Calculated properties

[r2SCAN meta-GGA] MnFeNi2 in Pmmm (remark: not the ground state): density of states within about 0.2 eV of the Fermi level = 0.616 states/eV per atom, mean Fermi velocity = 4.228 10⁵ m/s, spin polarisation near the Fermi level = -49.64 %, largest spin moment on one atom = 3.414 μB